Simulation summary

Formula & Symmetry & Case & Method & Remark & Result \\
\hline
Sc$_{3}$YN$_{2}$ & P6$_{3}$/mmc & +2.4% biaxial strain in the (0001) plane & r2SCAN+rVV10 & - & DOS within ~0.4 eV of E$_{F}$ 0.773 states/eV per atom \\
La$_{2}$Fe$_{2}$SiGe$_{3}$ & P$\bar{1}$ & - & PBEsol & - & DOS within ~0.4 eV of E$_{F}$ 0.611 states/eV per atom; ΔE relative to the Pm configuration 65.65 meV per atom \\
Ag$_{8}$Al$_{3}$Ga$_{3}$ & Pm & Pm order with 29% unlike pairs & r2SCAN+D4+SOC & - & DOS within ~0.4 eV of E$_{F}$ 0.269 states/eV per atom \\
Sn$_{3}$CGe$_{2}$ & P$\bar{4}$m2 & +0.75% uniaxial strain along [001] & HSE06 & - & DOS within ~0.4 eV of E$_{F}$ 0.078 states/eV per atom \\
Ti2Se3Te & P-6m2 & - & TASK & - & DOS within ~0.4 eV of E$_{F}$ 0.485 states/eV per atom \\
W$_{2}$Mo$_{2}$CrC$_{5}$ & Cm & - & PBEsol & - & DOS within ~0.4 eV of E$_{F}$ 0.237 states/eV per atom; total energy minus that of the Amm2 configuration in which 25% of pairs are unlike -3.926 meV per atom \\
In$_{2}$BPAs$_{2}$ & Pm & - & r²SCAN & - & DOS within ~0.4 eV of E$_{F}$ 0.066 states/eV per atom \\
SrCoNiP$_{2}$ & C2 & - & PBEsol & - & DOS within ~0.4 eV of E$_{F}$ 0.751 states/eV per atom; spin polarisation of the electronic states near the Fermi level -1.55 %; largest local spin magnetic moment μ$_{spin}$ 0.350 μ_B; ΔE relative to the I$\bar{4}$m2 configuration -10.03 meV per atom \\
Pt$_{2}$Cu$_{4}$Al$_{9}$ & P$\bar{3}$m1 & on the lattice of Ni2Cu4Al9 & r²SCAN & - & DOS within ~0.4 eV of E$_{F}$ 0.217 states/eV per atom \\
Zr$_{5}$SSe$_{8}$Te & P3m1 & - & rev-vdW-DF2 & - & DOS within ~0.4 eV of E$_{F}$ 0.198 states/eV per atom \\
CaMg3Hf4Co6 & Pm & - & r²SCAN & doubtful: the average over energy may be far from the value at the Fermi level itself, and can even change the other way & DOS within ~0.4 eV of E$_{F}$ 0.696 states/eV per atom \\
Ba$_{3}$Mg$_{6}$Pt$_{3}$Ag$_{2}$Au & Fmm2 & +3% biaxial strain in the (010) plane, other dimensions held & r2SCAN+SOC & doubtful: the average over energy may be far from the value at the Fermi level itself, and can even change the other way & DOS within ~0.4 eV of E$_{F}$ 0.427 states/eV per atom \\
TiCoSi & Pnma & -2% uniaxial strain along [100] & WC & - & DOS within ~0.4 eV of E$_{F}$ 0.772 states/eV per atom \\
MnNi$_{2}$Bi$_{3}$S$_{6}$ & C2/m & - & r²SCAN & - & DOS within ~0.4 eV of E$_{F}$ 0.379 states/eV per atom; spin polarisation of the electronic states near the Fermi level 44.48 %; largest local spin magnetic moment μ$_{spin}$ 3.097 μ_B \\
Si7C5Ge2 & R3m & at 2 GPa & r²SCAN & - & DOS within ~0.4 eV of E$_{F}$ 0.159 states/eV per atom \\
IrCu$_{4}$Al$_{7}$ & Cmm2 & at 16 GPa & PBEsol & - & DOS within ~0.4 eV of E$_{F}$ 0.299 states/eV per atom \\
SrCaMg$_{2}$Cu$_{4}$ & P4/mmm & - & HSE06 & - & DOS within ~0.4 eV of E$_{F}$ 0.343 states/eV per atom \\
Sr$_{2}$CaMgCu$_{4}$Sb$_{4}$ & C2/m & +1% biaxial strain in the (001) plane & MS-B86bl & - & DOS within ~0.4 eV of E$_{F}$ 0.118 states/eV per atom \\
Sr$_{3}$In$_{2}$O$_{4}$Te$_{2}$ & R$\bar{3}$m & - & HSE06+D3(BJ) & - & DOS within ~0.4 eV of E$_{F}$ 0.203 states/eV per atom \\
TaW3S7Te & P3m1 & - & revTPSS & - & DOS within ~0.4 eV of E$_{F}$ 0.209 states/eV per atom \\
Hf$_{4}$Ag$_{3}$PdCu$_{4}$ & Cmmm & - & rev-vdW-DF2 & - & DOS within ~0.4 eV of E$_{F}$ 0.446 states/eV per atom \\
CoSn$_{2}$ & Fddd & - & PBEsol & - & DOS within ~0.4 eV of E$_{F}$ 0.585 states/eV per atom \\
HfSnSe$_{2}$Te$_{2}$ & P3m1 & - & LDA & - & DOS within ~0.4 eV of E$_{F}$ 0.275 states/eV per atom \\
SrMoO$_{3}$ & Imma & +0.8% biaxial strain in the (001) plane & HSE03 & - & DOS within ~0.4 eV of E$_{F}$ 0.327 states/eV per atom; strain energy 1.487 meV per atom; mean in-plane stress σ$_{∥}$ (positive = tensile) 2.429 GPa \\
Ru$_{2}$Ir$_{9}$Co & P4/mmm & - & PBEsol+SOC & - & DOS within ~0.4 eV of E$_{F}$ 1.045 states/eV per atom; largest local spin magnetic moment μ$_{spin}$ 0.737 μ_B; magnitude of the largest atomic orbital magnetic moment 0.033 μ_B \\
Sc$_{8}$C$_{2}$N$_{2}$Se$_{3}$S & C2/m & -3% biaxial strain in the (001) plane & r²SCAN & - & DOS within ~0.4 eV of E$_{F}$ 0.256 states/eV per atom; strain energy 27.33 meV per atom; mean in-plane stress σ$_{∥}$ (positive = tensile) -9.605 GPa \\
La2Mn2Al2C & C2/m & spins alternating (010) planes & r²SCAN & - & DOS within ~0.4 eV of E$_{F}$ 0.644 states/eV per atom; largest local spin magnetic moment μ$_{spin}$ 2.810 μ_B \\
Y6Ag4AlGa & C2/m & - & HSE06 & - & DOS within ~0.4 eV of E$_{F}$ 0.592 states/eV per atom \\
Mo3ZrS7Te & Pm & - & r2SCAN+D3(BJ) & - & DOS within ~0.4 eV of E$_{F}$ 0.305 states/eV per atom \\
Nb$_{5}$Ir$_{7}$ & Pmm2 & +2.4% uniaxial strain along [010], other dimensions held & r²SCAN & - & DOS within ~0.4 eV of E$_{F}$ 0.793 states/eV per atom; strain energy 11.83 meV per atom; applied uniaxial stress (σ > 0 for tension) 10.14 GPa \\
Ta$_{2}$W$_{4}$C$_{3}$N$_{3}$ & P3m1 & - & LDA & - & DOS within ~0.4 eV of E$_{F}$ 0.250 states/eV per atom \\
YTaN$_{2}$ & P6$_{3}$/mmc & - & HSE06 & - & DOS within ~0.4 eV of E$_{F}$ 0.021 states/eV per atom \\